Calculated properties

Formula & Symmetry & System & Functional & Remark & Result \\
\hline
copper zinc tin sulfide (Cu$_2$ZnSnS$_4$) & Pmn2$_1$, no. 31 & Fe atom occupying a Sn lattice site (Fe$_{\mathrm{Sn}}$) & r2SCAN with HSE06 band edges & - & number of unpaired electrons in the 0 charge state 4; number of unpaired electrons in the -1 charge state 5 \\
cadmium beryllium sulfide (Cd$_3$BeS$_4$) & I$\bar{4}$2m, no. 121 & Li atom occupying a Cd lattice site (Li$_{\mathrm{Cd}}$), 2a position with (x, y, z) = (0, 0, 0) & r2SCAN with HSE06 band edges & - & number of unpaired electrons in the +1 charge state 0.00; number of unpaired electrons in the 0 charge state 1; number of unpaired electrons in the -1 charge state 0.00 \\
Lu$_3$Ga$_5$O$_{12}$ garnet & - & Cl atom occupying an O lattice site (Cl$_{\mathrm{O}}$) & r2SCAN with HSE06 band edges & - & number of unpaired electrons in the +1 charge state 0.00; number of unpaired electrons in the 0 charge state 1; number of unpaired electrons in the -1 charge state 0.00 \\
Ag2ZnIn2S5 & Cm & Ag on Zn's site & r2SCAN with HSE06 band edges & - & number of unpaired electrons in the 0 charge state 1; number of unpaired electrons in the -1 charge state 0.00 \\
Cu$_4$CdZnSn$_2$S$_8$ & P$\bar{4}$2m, no. 111 & Sb atom occupying a Sn lattice site (Sb$_{\mathrm{Sn}}$), Wyck. 1d, x/a = 0.5, y/b = 0.5, z/c = 0 & r2SCAN with HSE06 band edges & - & number of unpaired electrons in the +1 charge state 0.00; number of unpaired electrons in the 0 charge state 1; number of unpaired electrons in the -1 charge state 0.00 \\
Ag2BeSiSe4 & I-4 & Se vacancy & r2SCAN with HSE06 band edges & - & number of unpaired electrons in the +2 charge state 0.00; number of unpaired electrons in the 0 charge state 0.00; number of unpaired electrons in the -1 charge state 1; number of unpaired electrons in the -2 charge state 0.00 \\
Ag$_2$GaBO$_4$ & I$\bar{4}$, no. 82 & Mg atom occupying a Ga lattice site (Mg$_{\mathrm{Ga}}$) & r2SCAN with HSE06 band edges & further charges may be stable & number of unpaired electrons in the 0 charge state 1; number of unpaired electrons in the -1 charge state 0.00 \\
γ-Si$_3$N$_4$ & - & antisite Si on the N sublattice (Si$_{\mathrm{N}}$) & r2SCAN with HSE06 band edges & - & number of unpaired electrons in the +3 charge state 0.00; number of unpaired electrons in the +2 charge state 1; number of unpaired electrons in the +1 charge state 0.00; number of unpaired electrons in the 0 charge state 1; number of unpaired electrons in the -1 charge state 0.00 \\